Calculated properties

Na2ZnS2 in Ibam was studied in PBEsol+D3(BJ), where its effective mass of electrons equals 0.24 m_0.